formula & symmetry & functional & result \\
\hline
Hf₃CrAl₂C₂ & P3m1 & BEEF-vdW & E_f -0.52 eV per atom \\
Mn₃FeZn₁₂ & Im-3m & N12 & electronic density of states near the Fermi level (within about 0.4 eV) 0.506 states/eV per atom; spin polarisation near the Fermi level -4.93 %; largest atomic spin magnetic moment 2.192 μ_B \\